DFT results

WS2 on GeI2
functional: r2SCAN+rVV10 with HSE06 band edges
remark: this method failed a lab check: barrier for holes
hole barrier from the lower sheet into the upper: -0.411 eV

Al(111) (Fm-3m)/Sr3V2O8(0001) (R-3m)
functional: r2SCAN+rVV10 with HSE06 band edges
remark: this method failed a lab check: a barrier's change between two metals on one substrate
electron barrier: 0.621 eV
hole barrier: 4.61 eV